DFT results

compound	system	theory	result
α-cristobalite SiO2(101) with 4.9 single silanols per nm²	etch step (*O)2TiF2 + HF(g) → (*O)TiF3 + *OH (HF breaking the Ti-O back bond; once the site has reacted with 1 HF; Ti in place of the reacting Si atom; the site also has a dative bond to *OH), 1.63 nm² cell	r²SCAN+rVV10	length of the new Ti-F bond in the product 1.78 Å; length of the new O-H bond in the product 0.96 Å
pristine anatase TiO2(101)	etch step *Ti + *OH + HF(g) → *Ti-F + H2O(g) (HF turning OH into H2O; once the site has reacted with 1 HF), 1.16 nm² cell	r²SCAN+rVV10	length of the new Ti-F bond in the product 1.96 Å